With transition-state theory on optB88-vdW//r2SCAN+rVV10 (no better than guessing on published processes), we obtain for the initial uptake of RuO4 after the inhibitor 1,3-dimethylimidazol-2-ylidene (100 Pa; a layer with a one-molecule gap in each cell wherever it stays) on bare Cu(111) against SiOCH (modelled by methylated amorphous SiO2 with 2.8 Si-CH3 and 1.4 OH per nm²) (at 10 Pa precursor) (remark: r2SCAN+rVV10 missed its lab check on sticking probabilities; first steps on ideal surfaces, not a film's selectivity; one patch of a glass that a learned potential made; the slab may have a lower form; this approach missed its lab check on selectivity; uptake on Cu(111) may be too high; uptake on SiOCH may be too low) a base-10 logarithm of the uptake rate on Cu(111) relative to SiOCH at 250 °C of 10.5 and a base-10 logarithm of the uptake rate on Cu(111) relative to SiOCH at 350 °C of 9.5.